Simulation summary

Within MACE-MPA-0 (machine-learned potential), In<sub>2</sub>GaAl<sub>2</sub>P<sub>3</sub>Sb<sub>2</sub> (space group No. 8) is found to have a bulk modulus B<sub>0</sub> of 66 GPa.
Within GGA-PBEsol, LiNbOsPb (space group No. 216) is found to have a V/N of 16 Å^3/atom.
LiZnPO<sub>4</sub> (space group No. 82) (uniaxial [100] strain of +1%, laterally clamped) was studied in GGA-PBEsol, where its energy relative to the unstrained structure equals 0.343 meV/atom and its applied uniaxial stress (σ > 0 for tension) equals 0.929 GPa.
Within r²SCAN+D3(BJ), AuAsSe (space group Cm) (on the lattice of AuAsTe) is found to have a mean density of states in a window of roughly ±0.2 eV centred on E<sub>F</sub> of 0.230 states/eV per atom.
Hf<sub>2</sub>ZrS<sub>2</sub>Se<sub>4</sub> (space group No. 12) (ε<sub>biax</sub> = -2% in the (001) plane) was studied in rVV10, where its lowest optical-branch frequency at the BZ center (negative for an imaginary mode) equals 40.86 cm-1.
Within PET-OMat-S (machine-learned potential), Zr<sub>3</sub>Ti<sub>3</sub>Ga<sub>2</sub>P (space group No. 189) is found to have a bulk modulus B<sub>0</sub> of 120 GPa.
Within r²SCAN, Ti<sub>3</sub>Co<sub>2</sub>Cu (space group No. 123) (ε<sub>biax</sub> = -3% in the (001) plane) is found to have a lowest optical-branch frequency at the BZ center (negative for an imaginary mode) of 107.2 cm-1.
Within r²SCAN+D3(BJ)-ATM, CsCaAt<sub>3</sub> (space group No. 194) is found to have a harmonic mean of the directional hole effective masses of 0.839 m₀.
Within PBEsol+DMFT, FeIr3 (space group P2/m) is found to have a calculated VBM–CBM gap of 0.0 eV.
Within r²SCAN+SOC, Ti<sub>4</sub>PbGe (space group No. 187) (remark: doubtful: it includes the strain energy of another functional's geometry) is found to have a mixing energy relative to Ti<sub>2</sub>Ge and Ti<sub>2</sub>Pb in the P63/mmc structure of 53.41 meV/atom.
Within HSE06, MgCd<sub>2</sub>ZnS<sub>2</sub>O<sub>2</sub> (space group No. 6) is found to have an average distance from O to its 4 nearest neighbors of 2.102 Å and an average distance from S to its 4 nearest neighbors of 2.476 Å.
ZrRh<sub>2</sub>Cu (space group No. 225) was studied in GGA-PBEsol, where its lowest optical-branch frequency at the BZ center (negative for an imaginary mode) equals 153.9 cm-1.